Formula; Symmetry; Case; Theory; Computed bandgap energy [eV]
O4Os; I-42m, No. 121; -; r2SCAN+D3(BJ); 3.34
Br6C3; P-1, No. 2; -; sX-LDA; 2.93
AuAl3In2Se8; P-4; -; GW (G₀W₀@HSE06); 1.66
AlAs2In3Sb2; P3m1, No. 156; -; PBEsol0; 0.44
BeHg3S4; R3m, No. 160; -; MN15; 2.45
H6RhSc; R-3m, No. 166; -; HSE; 0.71
Sc3TiN4; P2/c; on the lattice of Sc3CrN4; HSE; 0.00
PbRhF6; R-3m; on the lattice of BaRhF6; TM; 0.00
NiSiP2; P-4m2; C222 order; BEEF-vdW; 0.00
In8Bi2AsP3; Pm; -; HSEsol+SOC; 0.00
HgInGa4Te8; P-42m; -; HSE; 0.00
Fe6InSi; R-3m, No. 166; ferromagnetically ordered; TASK; 0.00